Simulation summary

Within DFT-r2SCAN, the Al–Si complex (Al_Hf–Si_Hf) in monoclinic HfO2 (q = -1) (remark: such values missed their lab check) is found to have an initial-state O 1s core-level binding energy shift relative to the pristine crystal for an atom 0.9 Å from the defect center of 0.16 eV, an initial-state O 1s core-level binding energy shift relative to the pristine crystal for an atom 1.8 Å from the defect center of -0.43 eV, an initial-state O 1s core-level binding energy shift relative to the pristine crystal for an atom 2.3 Å from the defect center of -0.46 eV, an initial-state O 1s core-level binding energy shift relative to the pristine crystal for an atom 2.5 Å from the defect center of 0.35 eV, an O 1s binding-energy shift from the defect-free crystal in the initial-state approximation (average of 2 atoms 2.6 Å from the defect center) of -0.50 eV and an initial-state O 1s core-level binding energy shift relative to the pristine crystal for an atom 2.9 Å from the defect center of -0.42 eV.